Calculated properties

Within r²SCAN, Si-substituted HfO2 with the tetragonal P42/nmc structure and an Si cation fraction of 6.25% (epitaxial constraint: polar phase (001), biaxial strain -3%, orientation of lowest energy for this phase, 1 SQS, Hf30Si2O64) (remark: not checked against measurements; the tetragonal cell is distorted, and is tetragonal only on average) is found to have a calculated bandgap energy (counting any defect levels) of 4.96 eV. Dimethylbis(methylcyclopentadienyl)hafnium adsorbed on Si(100)-(2×1), with one H on each dimer atom (1.18 nm² cell) was studied in optB88-vdW//r²SCAN+rVV10 (remark: not checked against measurements; crowded by its periodic images), where its ΔE_ads for the molecularly adsorbed state (negative = stable) equals -0.80 eV. the reaction Al(iPr-amd)(CH3)* → Al(iPr-amd)* + CH3* on Cu(111) (iPr-amd: N,N'-diisopropylacetamidinate) was studied in rev-vdW-DF2 (remark: this method puts whole depositions too far uphill), where its reaction energy with each species adsorbed separately equals 0.44 eV. Within r²SCAN+rVV10, CF adsorbed on the clean C54 TiSi2(001) surface (molecularly adsorbed at 0.64 per nm²) (remark: the thin slab distorts; the surface is metastable, as it has a lower form; at best metastable, as a reacted form is lower in r2SCAN+rVV10) is found to have an adsorbate charge state from Bader charge analysis (net charge, electron gain negative) of -2.03 e, a Δφ upon adsorption of 0.19 eV and an absolute Hirshfeld spin moment of the adsorbate of 0.00 Bohr magnetons. Within HSE06 (partly with r²SCAN force constants) + T-matrix and Boltzmann transport, carbon vacancies in diamond (C) (q = +2, defect density 1×10²⁰ cm⁻³, RTA at 300 K, without phonon-carrier scattering) (remark: the same calculation in r2SCAN missed its lab check on dopants that give free carriers; from a small supercell, whose images affect the defect strongly; a lower structure may have been missed; this charge state may not be the stable one) is found to have a frequency below which phonons contribute 50% of κL of 5.3 THz and a MFP at the 50% point of the phonon thermal conductivity accumulation function of 2400 nm. Within rev-vdW-DF2, the CCHCO* fragmentation step giving CHC* + CO* on an Co(0001) slab (remark: this method missed its lab check) is found to have a reaction barrier measured from the adsorbed reactant of 0.52 eV. Within HSE06-D3(BJ)//r²SCAN+rVV10, the reaction O-H* + Hf(NMe2)4 → O-Hf(NMe2)3* + HNMe2 (Hf(NMe2)4 = tetrakis(dimethylamido)hafnium) at a full inhibitor layer of trimethoxy(phenyl)silane (bound by SiPh(OMe)3 + H* → SiC8H11O2* + CH4O; 2.1 per nm²) on amorphous SiO2 with 4.1 OH per nm² (1.45 nm² cell) (remark: not checked against measurements; one patch of a glass that a learned potential made; the slab has a lower form) is found to have a reaction energy from the separated reactants to the adsorbed products of -1.08 eV and a reaction energy including product desorption, relative to the separated reactants of -1.10 eV. Within ωB97X-D3(BJ), gaseous GeCl2(PH3)⁺ (doublet, cation of: dichloro(phosphine)germanium) is found to have a stockholder (Hirshfeld) charge on Ge of 0.44 e, a partial charge per Cl atom (Hirshfeld) of -0.02 e, a Hirshfeld charge of the phosphine ligand of 0.60 e, a Hirshfeld spin on Ge of 0.58, a Hirshfeld spin population per Cl atom of 0.14 and a Hirshfeld ρ_spin(PH₃) of 0.14. Within HSE06 on r²SCAN+rVV10 geometries, o-ZrO2 (Pca2₁, polar) ((001) orientation, 0% biaxial strain, uniform P reversal, polar ↔ spacer layer exchange) (remark: not checked against measurements) is found to have a ferroelectric switching barrier of 42.4 meV per formula unit. the aqueous oxidation of the Ge-Sn bond of Ge(OH)3-SnH3 (a cluster model of GeSn) by peracetic acid (3 further explicit waters, etchant at 1 mol/L, multistep oxidation) was studied in B3LYP-D4/C-PCM (remark: this method missed its lab check; B3LYP-D4 and ωB97M-V disagree, so the saddle may be misplaced), where its Gibbs free energy rise ΔG (25 °C, between the two barrier-defining points of ωB97M-V) equals 64.6 kJ/mol. substitutional N at the O site in a-InGaZnO with In:Ga:Zn = 10:1:1 (mean over 3 sites with 3 In around the replaced O) was studied in HSE (remark: a learned potential made the glass; not checked against measurements, and a related check on crystals missed), where its trap level Et − Ev (+/-) equals 1.76 eV. Within transition-state theory on HSE06-D3(BJ)//r²SCAN+rVV10, the reaction [C4H11N]* + HfCl4 → [C4H11N]·HfCl4 at a full inhibitor layer of butylamine (bound by BuNH2 → C4H11N*; 1.7 per nm²), less one molecule per cell, on a-Si3N4 with an areal density of 4.3 per nm² for NH2 and 4.3 per nm² for NH (1.16 nm² periodic slab, gas held at 10 Pa) (remark: not checked against measurements; its edge-sharing tetrahedra may be unusually reactive; one patch of a glass that a learned potential made; the reference layer relaxed to a lower form; the slab has a lower form; with estimated vibrations) is found to have a log k (base 10, k in s⁻¹) for the surface reaction from the adsorbed state at 250 °C of -10.1. An O vacancy with added 2 F (charge 0; 5.6 Å into the amorphous Al2O3 from the interface; nearest its centre are F at 1.4 Å, Al at 1.7 Å and O at 1.9 Å) in a stack of non-crystalline Al2O3 layer over a non-crystalline InGaZnO4 underlayer was studied in PBEsol on HSE06 geometries (remark: atoms' shifts narrowly missed their lab check; one small model of the interface), where its defect-induced O 1s XPS binding energy shift in the initial-state approximation for the one atom of the lower-valued of 2 types located 4.0 Å from the center of the defect equals -0.03 eV, its initial-state ΔBE(O 1s) due to the defect (single atom, higher ΔBE of 2 site types 4.0 Å from defect center) equals 0.11 eV, its defect-induced Al 2p XPS binding energy shift in the initial-state approximation for the one atom of the lower-valued of 2 types located 4.4 Å from the center of the defect equals 0.11 eV, its initial-state ΔBE(Al 2p) due to the defect (single atom, higher ΔBE of 2 site types 4.4 Å from defect center) equals 0.30 eV, its defect-induced O 1s core-level binding-energy shift without final-state effects, for an individual atom 4.5 Å from the defect centre equals 0.02 eV and its defect-induced O 1s core-level binding-energy shift without final-state effects, for an individual atom 4.6 Å from the defect centre equals 0.06 eV. Within r²SCAN, Al on C's site at the extrinsic stacking fault on (111) in SiC (F-43m) (charge -1) is found to have a Bader charge on Al at the site closest to the fault plane of 2.06 e, a distance between aluminum and its closest atom, for Al on the site nearest the fault plane of 2.177 Å, a Q_Bader(Al), far from the fault of 2.06 e and a shortest interatomic distance to Al at a site far from the fault of 2.18 Å. the reaction 2 Rh(s) + SiH4(g) → Rh2Si(s) + 2 H2(g) was studied in optB88-vdW//rev-vdW-DF2 (remark: not checked against measurements), where its ΔE_rxn (electronic) equals -2.10 eV, its reaction free energy ΔG(T = 200 °C, pi = 1 bar for each gas) equals -2.63 eV, its reaction free energy ΔG(T = 300 °C, pi = 1 bar for each gas) equals -2.73 eV and its reaction free energy ΔG(T = 400 °C, pi = 1 bar for each gas) equals -2.83 eV. Within ωB97M-V//ωB97X-D3(BJ), the gas-phase dissociation C2N2⁻ → CN⁻ + CN (parent molecule: cyanogen) (remark: not checked against measurements) is found to have a dissociation energy D_0 of 2.56 eV. tetragonal TlCu6S4 (I4/mmm) (r2SCAN-optimized geometry) was studied in HSE06 + Boltzmann transport with a constant mean free path (remark: the same calculation in r2SCAN missed its lab check; so anisotropic that a polycrystal's value can lie far from the mean), where its ordinary Hall coefficient R0 at 295 K in a weak field parallel to a (negative for electron-like carriers) equals 5.66 ×10⁻¹⁰ m³/C, its ordinary Hall resistivity per unit field ρH/B at 295 K for weak B along c (negative for electron-like conduction) equals 10.4 ×10⁻¹⁰ m³/C and its direction-averaged initial slope dρ_H/dB of the ordinary Hall resistivity at 295 K (negative if electron-like) equals 7.23 ×10⁻¹⁰ m³/C. Mo(N(CH3)2)4 adsorbed on Si-terminated tetragonal MoSi2(112) precovered with 3.6 N(CH3)2 per nm² (A = 1.65 nm²) was studied in r²SCAN+rVV10//rev-vdW-DF2 (remark: the same calculation in rev-vdW-DF2 missed its lab check on clean surfaces; an adsorbed state may be short-lived; it binds differently on the clean surface), where its ΔΔE_ads vs. clean surface (positive = weaker binding) equals 1.08 eV. The reaction Ru(chd)(CO)3 → Ru(chd)(CO)2* + CO* (Ru(chd)(CO)3 = tricarbonyl(1,3-cyclohexadiene)ruthenium) at a full inhibitor layer of butanethiol (bound by BuSH → C4H9S* + ½ H2; 5.7 per nm²), less one molecule per cell, on Ru(0001) (clean surface) (1.57 nm² periodic slab, gas held at 10 Pa) was studied in transition-state theory on optB88-vdW//r²SCAN+rVV10 (remark: not checked against measurements; from a constrained structure, not a true saddle; other bonds change too; the inhibitors move aside, over an unknown barrier; the top may be a constrained point on the way into the layer; with estimated vibrations), where its log k (base 10, k in s⁻¹) for the surface reaction from the adsorbed state at 250 °C equals -3.0. Within r²SCAN+rVV10, a C atom (bonded to 3 H and N; one of 2 alike) of intact adsorbed SiH3(NMe2) on bare a-InGaZnO4 (coverage 0.86 × 10¹⁴ cm⁻²) (remark: one small patch, and a learned potential made the glass; at best metastable, as a reacted form is lower) is found to have a min. C-H bond distance of 1.09 Å, a length of the longest carbon–hydrogen bond of 1.10 Å, a C–N bond length of 1.48 Å and a vertical offset Δz from the highest non-H atom of the pre-adsorption surface of 1.2 Å. Within r²SCAN, a suspended 1.2 nm diameter [100]-oriented nanowire of tetragonal TaP (I41md) (24-atom Ta12P12 repeat unit) (remark: magnetic here, unlike the bulk, perhaps spuriously; functionals differ widely on its moments; not relaxed again in its lowest spin state; another spin state competes) is found to have a N(EF) of 0.367 states/(eV atom). An inhibitor layer of (dimethylamino)trimethylsilane (bound by SiMe3(NMe2) → SiC5H14N* + H*) on clean CoSi2(111) whose top three atomic planes are Si, Co and Si, in that order (supercell area of 1.10 nm²) was studied in rev-vdW-DF2//r²SCAN+rVV10 (remark: r2SCAN+rVV10 missed its lab check on layers' densities and losses), where its reaction energy per added molecule from 0 to 0.9 per nm² equals -0.90 eV, its reaction energy per added molecule from 0.9 to 1.8 per nm² equals -0.73 eV, its reaction energy per added molecule from 1.8 to 2.7 per nm² equals -0.42 eV and its reaction energy per added molecule from 2.7 to 3.6 per nm² equals 0.92 eV. Within rev-vdW-DF2, adsorbed H2O on Mo(321) (remark: this method missed its lab check) is found to have a surface binding energy of the adsorbate, Eb (negative if bound) of -0.85 eV. the gas-phase reaction SnCl3(NEtMe) → SnCl2(NEtMe) + Cl was studied in PBE0-D3(BJ), where its reactant Sn-Cl distance to the leaving group equals 2.322 Å, its total Mayer-Wiberg bond order to the leaving ligand equals 0.79, its relaxed force constant (1/compliance constant) of the scissile bond equals 218 N/m, its Bader charge of the leaving ligand in the reactant equals -0.56 e and its vertical electronic dissociation energy (unrelaxed fragments) equals 356 kJ/mol.